Computed values

Q: What does r2SCAN+rVV10 give for the reaction O-H* + Mn(EtCp)2 → O-Mn(EtCp)* + EtCpH (Mn(EtCp)2 = bis(ethylcyclopentadienyl)manganese) on methylated amorphous SiO2 with 2.8 × 10¹⁴ Si-CH3/cm² and 1.4 × 10¹⁴ OH/cm² (SiOCH model) (1.45 nm² cell) (remark: one patch of a glass that a learned potential made; the slab may have a lower form)?
A: The zero-point energy of the transition state less that of the separated reactants is -0.09 eV.